Simulation summary

Task: estimate the r2SCAN result for diffusive transport of fluorine along the Σ3[1-10](111) symmetric tilt GB in molybdenum (bcc) (remark: this method missed its lab check).
Answer: diffusion barrier of interstitial F along [1-10] 0.81 eV and diffusion barrier of interstitial F along [11-2] 0.81 eV